Computed values

Compound & Space group & System & Functional & ΔE_H* (anion site) [eV] \\
\hline
LuWO4 & P2/c & (010) surface, on: anion, u: W 1.5 & r2SCAN+U with 1.5 eV on W & 0.11 \\
Na$_4$Ni$_5$O$_{10}$ & P$\bar{1}$, No. 2 & (2$\bar{2}$1) facet & r2SCAN+U & -1.46 \\
DySnSbO$_6$ & P312, No. 149 & (2$\bar{1}$$\bar{1}$2) facet & r²SCAN & -0.93 \\
HfV$_2$O$_6$ & C2/m, No. 12 & (001) facet & r2SCAN+U & -0.22 \\
magnesium hafnate (MgHfO$_3$) & R$\bar{3}$, No. 148 & (11$\bar{2}$0) facet, on: anion & r²SCAN & 0.89 \\
GaMoO$_3$ & C2/c, No. 15 & (100) facet & r2SCAN+U & -0.64 \\
orthorhombic Y2W3O12 & Pbcn & (100) surface, on: anion & r2SCAN+U & 0.83 \\
CoO2 & C2/m & (10-1) surface, on: anion, u: Co 4 & r2SCAN+U with 4 eV on Co & -2.70 \\
Ca$_2$YSbO$_6$ & R$\bar{3}$, No. 148 & (11$\bar{2}$0) facet, on: anion & r²SCAN & -0.61 \\
Cu2CoSiO5 & C2/m & (100) surface, on: anion & r2SCAN+U & -0.55 \\
YMoO$_3$ & Pnma, No. 62 & (121) facet, on: anion, u: Mo 0.7 & r2SCAN+U with 0.7 eV on Mo & -0.28 \\
KFeTi$_3$O$_8$ & Cm, No. 8 & (20$\bar{1}$) facet & r2SCAN+U & -0.08 \\
SrNi$_2$(AsO$_4$)$_2$ & R$\bar{3}$, No. 148 & (0001) facet & r2SCAN+U & 0.77 \\
Sr$_2$La$_2$O$_5$ & Cmce, No. 64 & (110) facet & r²SCAN & 0.11 \\
V5O12 & P21/c & (010) surface, on: anion & r2SCAN+U & -1.01 \\
alpha-MnMoO4 & C2/m & (110) surface & r2SCAN+U & 0.22 \\
CaAgVO$_4$ & Pnma, No. 62 & (001) facet & r2SCAN+U & 0.13 \\
γ-Fe$_2$WO$_6$ & - & (010) facet, on: anion & r2SCAN+U & -0.98 \\
CaBi$_4$O$_9$ & P2/c, No. 13 & (111) facet & r²SCAN & -1.73 \\
Ba$_4$MnTiO$_8$ & Cmmm, No. 65 & (010) facet & r2SCAN+U & -1.08 \\
CaThV$_2$O$_8$ & I$\bar{4}$m2, No. 119 & (100) facet & r2SCAN+U & -0.08 \\
maricite-type AgMnVO$_4$ & - & (010) facet, on: anion & r2SCAN+U & -0.28 \\
SrBiFeTiO6 & R3 & (11-20) surface & r2SCAN+U & -1.55 \\
cubic zirconium vanadate & Pa$\bar{3}$, No. 205 & (100) facet & r2SCAN+U & -0.34 \\
ZnMnTi2O6 & R3 & (0001) surface & r2SCAN+U & 0.81 \\
Ba$_4$Mo$_3$O$_{10}$ & I4/mmm, No. 139 & (001) facet & r2SCAN+U & 0.15 \\
columbite calcium metaniobate & - & (100) facet, on: anion & r²SCAN & 0.44 \\
YInO3 & P63cm & (11-20) surface & r²SCAN & -0.41 \\
Y6UO12 & R-3 & (0001) surface & r²SCAN & -1.01 \\
FeTiO3 & P-1 & (001) surface & r2SCAN+U & 0.76 \\
Mg$_2$CoTa$_2$O$_8$ & C2/c, No. 15 & (010) facet, on: anion & r2SCAN+U & 0.87 \\
calcium plumbate (Ca$_2$PbO$_4$) & Pbam, No. 55 & (111) facet & r²SCAN & -1.13 \\